When one CO molecule in hydrogenated amorphous silicon nitride (SiN:H) with 20% H (modelled as Si44N62H26) (at one cell's lowest site, centred 2.11 Å from the nearest atom of the undisturbed glass, closest contact C to H 2.05 Å) is calculated with PBE0-D3(BJ) on r2SCAN+rVV10 geometries (remark: not checked against measurements; the glass is a bond-switching model; for the intact gas, which may also react with the glass), the incorporation energy relative to the isolated gas species (negative if bound) is 0.24 eV.